According to r2SCAN+rVV10, a free-standing (011) film of 8 cation layers cut from polar orthorhombic (Pca21) Hf0.5Zr0.5O2 (polar axis c, Hf and Zr in alternate planes, with 5 H2O taken up on each face per 37 Å² cell) (remark: not checked against measurements) has an average nearest-neighbour bond length in cation plane 1 starting from the polarisation's positive face of 2.125 angstrom, an average nearest-neighbour bond length in cation plane 2 starting from the polarisation's positive face of 2.139 angstrom, an average nearest-neighbour bond length in cation plane 3 starting from the polarisation's positive face of 2.127 angstrom, an average nearest-neighbour bond length in cation plane 4 starting from the polarisation's positive face of 2.129 angstrom, an average nearest-neighbour bond length in cation plane 5 starting from the polarisation's positive face of 2.121 angstrom and an average nearest-neighbour bond length in cation plane 6 starting from the polarisation's positive face of 2.132 angstrom.
According to r2SCAN+rVV10, a free-standing (110) slab of cubic (Fm-3m) ZrO2 with 3 cation layers (clean surface, symmetry-constrained) (remark: not checked against measurements; keeps its phase only while its symmetry is held) has a mean metal–ligand bond distance ⟨d⟩ in metal layer 1 numbered from the surface and averaged over the two faces of 2.136 angstrom and a mean metal–ligand bond distance ⟨d⟩ in metal layer 2 numbered from the surface and averaged over the two faces of 2.210 angstrom.